Crystal & Symmetry & Functional & Result \\
\hline
rock-salt BrNa & - & DFT (PBEsol) & mean electron mass 0.31 electron masses \\
cubic perovskite CaCsF3 & Pm-3m & DFT (PBEsol) & mean electron mass 0.44 electron masses \\
Hf & Fm-3m & optB86b-vdW & density of states within about 0.2 eV of the Fermi level 1.444 states/eV per atom; mean Fermi velocity 4.724 10⁵ m/s; Drude plasma energy (mean over directions) 6.520 eV; resistivity times mean free path, ρλ (mean over directions) 5.987 10⁻¹⁶ Ω m²; energy relative to the hcp structure 70.29 meV/atom \\
cubic C4HfNb3 & Pm-3m & DFT (PBEsol) & bulk modulus 305 GPa \\